DFT results

GGA-PBE predicts that Br10 I2 Na3 Y3 in P2/m, no. 10 has a formation energy from the elements of -1.73 eV/atom.
r²SCAN gives hexagonal Laves phase MoBe₂ a formation energy from the elements of -0.33 eV/atom.
r2SCAN+rVV10 predicts that H2 Mg8 O9 in P-1, no. 2 has a formation energy from the elements of -2.67 eV/atom.
r2SCAN+rVV10 gives Gd1 H1 O1 S1 in P6₃mc, no. 186 a formation energy from the elements of -2.25 eV/atom.
r²SCAN predicts that B6 O11 Si1 in C2, no. 5 has a formation energy from the elements of -2.59 eV/atom.
r2SCAN+U predicts that F6 La1 Sc1 in Fm-3m, no. 225 has a formation energy from the elements of -4.30 eV/atom.
r²SCAN gives B2 Be1 W1 in Cmcm, no. 63 a formation energy from the elements of -0.11 eV/atom.
r²SCAN gives Co8H in P-3m1 a formation energy from the elements of 0.03 eV/atom.
GGA-PBE predicts that La1 Pt2 Si2 in P4/nmm, no. 129 (no spin) has a formation energy from the elements of -1.12 eV/atom.
r²SCAN predicts that Li8 O6 Pt1 in R-3, no. 148 has a formation energy from the elements of -1.80 eV/atom.
r²SCAN gives Cr1 Mo1 Ni2 P4 in P-6m2, no. 187 a formation energy from the elements of -0.53 eV/atom.
r²SCAN gives sodium chromium oxide (NaCrO₂) in Fd-3m, no. 227 a formation energy from the elements of -2.25 eV/atom. In the lab, NaCrO2 (R-3m) shows a formation enthalpy of -208.9 kcal/mol, or -2.265 eV/atom (298 K).
r2SCAN+rVV10 gives NaLaS2 in P-3m1 a formation energy from the elements of -2.10 eV/atom.
GGA-PBE gives B3 Cu2 S2 in I4/m, no. 87 a formation energy from the elements of -0.06 eV/atom.
r2SCAN+rVV10 gives Ba2 Bi2 Sr1 in P-3m1, no. 164 a formation energy from the elements of -1.11 eV/atom.
r²SCAN predicts that potassium cyanide (KCN) in R3m, no. 160 has a formation energy from the elements of -0.35 eV/atom. As measured, KCN (Fm-3m) has a formation enthalpy of -26.9 kcal/mol (298 K).
r²SCAN gives Bi4 Nb5 in I4/m, no. 87 a formation energy from the elements of -0.04 eV/atom.
r2SCAN+D4 predicts that tetragonal germanium monophosphide has a formation energy from the elements of 0.06 eV/atom. Experiment gives GeP (C2/m) a formation enthalpy of -21 kJ/mol (298.15 K).
r²SCAN predicts that Mg1 S4 Y2 in Cmc2₁, no. 36 has a formation energy from the elements of -2.18 eV/atom.
r2SCAN+U gives F6 Na1 Ni1 in R-3, no. 148 a formation energy from the elements of -1.68 eV/atom.
GGA-PBE predicts that Fe3 Pt1 in Fm-3m, no. 225 has a formation energy from the elements of -0.07 eV/atom.
r2SCAN+U gives Co1 Cu1 F6 Li1 in Cmmm, no. 65 a formation energy from the elements of -2.27 eV/atom.
r²SCAN gives Co1 In4 Mg1 Sr1 in P4/mmm, no. 123 a formation energy from the elements of -0.17 eV/atom.
r²SCAN predicts that As1 Pd2 in Cmc2₁, no. 36 has a formation energy from the elements of -0.37 eV/atom.